## B20 iron monosilicide
GGA-PBE results
volume: 11.0 Å³/atom

## hexagonal BiGaMn6 in P-6m2, +0.8% strain applied along the [0001] axis
PET-OMat-S (machine-learned potential) results
volume: 13.8 Å³/atom